Computed values

- Ca3Ag2Sn2P4 (P-3m1): TM (remark: doubtful: it includes the strain energy of another functional's geometry) ΔHf -0.6 eV atom⁻¹
- Nb2MnCu9 (P4/mmm): PBEsol (remark: not the ground state) electronic DOS in a window of about ±0.4 eV centered on the Fermi energy 1.181 states/eV per atom, spin polarization P close to the Fermi level -19.60 %, highest spin moment of any atom 3.787 μ_B